Simulation summary

wurtzite GaN (P63mc), Mn on Ga's site next to Sc on Ga's site, charge 0, spin 2, about Cs symmetry, nucleus: Ga with 4 N at 1.94 to 1.96 Å, 3.12 Å from the atom with the most spin, mean of 2 alike by r2SCAN on HSE06 geometries (remark: the isotropic part lacks core polarization; in a test radical the isotropic part was over 25% off the all-electron value) → isotropic hyperfine parameter a(⁶⁹Ga) 12.4 MHz, dipolar hyperfine coupling T(⁶⁹Ga) (A∥ = A_iso + 2T) 0.71 MHz